Computed values

r2SCAN+rVV10 predicts that the reaction O-GaEt2* + OH → O-GaEt(CH2CH2)* + H2O (hydrogen abstraction by a radical; following O-H* + GaEt3 → O-GaEt2* + C2H6; the grafted Ga is bonded to one O and one OH of the surface) on α-cristobalite SiO2(101) with a single-silanol surface concentration of 4.9 × 10¹⁴ cm⁻² (1.63 nm² surface cell) has a vacuum-referenced highest occupied level of the unreacted slab of -6.14 eV, a slab LUMO energy relative to vacuum before the reaction step of -1.47 eV, a vacuum-aligned highest occupied eigenvalue of the slab in the final state without any gas-phase product of -4.21 eV and a post-reaction slab LUMO (vs. vacuum, any volatile product removed) of -1.82 eV.
r2SCAN+rVV10 gives the reaction Si-H* + Ti(OMe)4 → Si-Ti(OMe)3* + MeOH (ligand exchange on a hydrogen-ended surface) on Si(100)-(2×1), with one H on each dimer atom (1.18 nm² cell) (remark: its k-points omit Γ, so the gap may be too wide) a vacuum-referenced highest occupied level of the unreacted slab of -5.26 eV, a slab LUMO energy relative to vacuum before the reaction step of -3.56 eV and a vacuum-aligned highest occupied eigenvalue of the slab in the final state without any gas-phase product of -4.54 eV.
r2SCAN+rVV10 predicts that the etch step *AlF + HCl(g) → *AlF-Cl + H (on 1 N), where Cl is shared with Al (HCl splitting its H-Cl bond) on AlN(0001) carrying three F atoms per four outermost-layer Al atoms (at a site with one Al that starts bonded to F at 1.67, N at 1.91, N at 1.93 and N at 1.93 Å, 1.00 nm² cell) (remark: one edge is a state of the slab's back; the polar slab has an unscreened field) has a vacuum-aligned HOMO level of the starting slab of -8.38 eV and a lowest unoccupied level of the slab relative to the vacuum level before reaction of -4.92 eV.
r2SCAN+rVV10 predicts that the etch step (*C)2(*CH)CH + HCl(g) → (*C)2CHCl + *CH2 (HCl breaking the C-C dimer bond) on H-terminated diamond(100)-(2×1), one H per dimer atom (1.01 nm² supercell) (remark: its k-points omit Γ, so the gap may be too wide) has a vacuum-aligned HOMO level of the starting slab of -4.66 eV and a lowest unoccupied level of the slab relative to the vacuum level before reaction of -0.30 eV.
r2SCAN+rVV10 gives the etch step (*N)SiF3 + HF(g) → *NH + SiF4(g) (HF breaking the last Si-N back bond; once the site has reacted with 2 HF) on β-Si3N4(0001) with 6.0 F and 6.0 NH per nm² (1.50 nm² cell) (remark: one edge is a state of the slab's back) a vacuum-aligned HOMO level of the starting slab of -6.38 eV, a lowest unoccupied level of the slab relative to the vacuum level before reaction of -1.76 eV, a vacuum-aligned highest occupied level of the product slab, free of gaseous products of -6.08 eV and an E_LUMO of the reacted slab (E_vac = 0, any gas product removed) of -1.47 eV.
r2SCAN+rVV10 gives the reaction O-H* + TiCl4 → O-TiCl3* + HCl (first ligand exchange) on hydroxylated monoclinic ZrO2 (-111) with terminal OH, bridging OH and H2O densities of 2.3, 2.3 and 2.3 nm⁻² respectively (1.33 nm² surface cell) a vacuum-referenced highest occupied level of the unreacted slab of -6.65 eV and a slab LUMO energy relative to vacuum before the reaction step of -2.17 eV.
r2SCAN+rVV10 gives the reaction Ga(CH3)2* + H* → GaCH3* + CH4(g) (elimination from an adsorbed fragment; the group's CH3 leaves with the other site's H) at two bonded surface atoms (Ge-Ga(CH3)2 and Ge-H) on otherwise hydrogen-covered (110) surface of silicon (1.25 nm² surface cell) (remark: its k-points omit Γ, so the gap may be too wide) a vacuum-referenced highest occupied level of the unreacted slab of -5.06 eV, a slab LUMO energy relative to vacuum before the reaction step of -3.03 eV and a vacuum-aligned highest occupied eigenvalue of the slab in the final state without any gas-phase product of -4.61 eV.
r2SCAN+rVV10 predicts that the etch step (*Ge)GeF3 + HF(g) + NH3(g) → *GeH + GeF4(g) + NH3(g) (HF breaking the last Ge-Ge back bond, with NH3 as the proton's relay; once the site has reacted with 2 HF) on (111) surface of germanium with every outermost atom terminated by a single hydrogen atom (1.25 nm² supercell) (remark: its k-points omit Γ, so the gap may be too wide) has a vacuum-aligned HOMO level of the starting slab of -5.44 eV and a lowest unoccupied level of the slab relative to the vacuum level before reaction of -3.97 eV.